Computed values

MgO (Fm-3m), Fe on Mg's site
functional: HSE06 hybrid DFT
remark: this method missed its lab check on levels
luminescence band width at 300 K for capture of an electron by the defect with charge +1: 0.77 eV

2H-MoS2 (P63/mmc), interstitial N
functional: DD-RSH-CAM
remark: a lower state may be missing; this method missed its lab check on levels
luminescence band width at 300 K for capture of an electron by the defect with charge 0: 0.20 eV

sphalerite ZnSe, Sn substitutional on Se (Sn_Se)
functional: HSE06 hybrid DFT
luminescence band width at 300 K for capture of an electron by the defect with charge +1: 0.45 eV

monoclinic Ga2O3, Re substitutional on Ga (Re_Ga), on the 4i site with 6 O neighbours at a mean 2.00 Å
functional: DD-RSH-CAM
luminescence band width at 300 K for capture of an electron by the defect with charge +2: 0.76 eV

ZrHfO4 (P21, no. 4), Ta substitutional on Hf (Ta_Hf), an ordered alloy
functional: DD-RSH-CAM
remark: this method missed its lab check on levels
PL band width W(300 K) for hole capture by the 0 state: 0.69 eV

4H-SiC, Ba substitutional on Si (Ba_Si), on the 2a site with 4 C neighbours at a mean 1.88 Å
functional: DD-RSH-CAM
luminescence band width at 300 K for capture of an electron by the defect with charge 0: 0.43 eV

wurtzite AlN (P63mc), interstitial Ta
functional: HSE06 hybrid DFT
remark: a lower state may be missing; this method missed its lab check on levels
PL band width W(300 K) for hole capture by the +2 state: 0.57 eV

ceria (CeO2) (Fm-3m, no. 225), Mo substitutional on Ce (Mo_Ce)
functional: HSE06 hybrid DFT
PL band width W(300 K) for hole capture by the +1 state: 0.61 eV

GaInZnO4 (R3m, no. 160), Pb substitutional on Ga (Pb_Ga)
functional: HSE06 hybrid DFT
remark: a lower state may be missing; a charge may not be stable; this method missed its lab check on levels
PL band width W(300 K) for hole capture by the 0 state: 0.64 eV

rutile TiO2 (P42/mnm), interstitial Co
functional: HSE06 hybrid DFT
remark: a lower state may be missing; this method missed its lab check on levels
luminescence band width at 300 K for capture of an electron by the defect with charge +4: 0.61 eV

cubic Y2O3, Sr substitutional on Y (Sr_Y), on the 8a site with 6 O neighbours at a mean 2.28 Å
functional: DD-RSH-CAM
remark: a lower state may be missing; this method missed its lab check on levels
luminescence band width at 300 K for capture of an electron by the defect with charge 0: 0.71 eV

zinc-blende ZnTe, W in an interstitial position (W_i)
functional: HSE06 hybrid DFT
remark: a lower state may be missing; this method missed its lab check on levels
luminescence band width at 300 K for capture of an electron by the defect with charge +2: 0.22 eV